Computed values

orthorhombic AuAg14Bi (Amm2), neutral O interstitial, 32-atom cell
functional: DFT (LDA)
density of states within about 0.4 eV of the Fermi level: 0.290 states/eV per atom

Ba2ZrRuO6 (Fm-3m), neutral O vacancy, 30-atom cell
functional: DFT (r2SCAN)
density of states within about 0.4 eV of the Fermi level: 0.210 states/eV per atom
spin polarisation near the Fermi level: -96.72 %
net spin moment of the cell: 6 μB
largest spin moment on one atom: 1.538 μB

hexagonal BaAgSb (P63/mmc), Ni dopant on an Ag site, 1 in 8
functional: hybrid DFT (HSE06)
remark: doubtful
net spin moment of the cell: 0.000 μB
largest spin moment on one atom: 0.000 μB

tetragonal Hf4MoPd (P4/mmm), Y dopant on a Hf site (next to 9 Hf, 1 Mo and 4 Pd), 1 in 16
functional: DFT (r2SCAN)
substitution energy: 0.31 eV